AuLaO$_2$ (Pnnm), +1.5% biaxial strain parallel to (010), zero out-of-plane strain / PBEsol / electron effective mass: 0.41 m₀